[hybrid DFT (HSE06)] tetragonal Cs2KMoBr4F2 (#139) (remark: doubtful: two programs disagree under PBEsol): largest atomic spin magnetic moment = 1.887 μ_B